Calculated properties

HSE06 on r²SCAN+rVV10 geometries predicts that an unsupported 8-cation-layer HfO2 (011) slab cleaved from the monoclinic P21/c phase (clean film held at -1.5% biaxial lattice strain) (remark: this method missed its lab check; the k-mesh can miss a band edge) has an IE from the bulk valence band edge (two-face mean) of 7.96 eV.

one-shot HSE06 on r²SCAN+rVV10 orbitals and geometries predicts that a freestanding (11-20)-oriented film of wurtzite AlN (P63mc, 5 cation layers thick) (before adsorption) (remark: this method missed its lab check; the k-mesh can miss a band edge) has an IE from the bulk valence band edge (two-face mean) of 6.93 eV.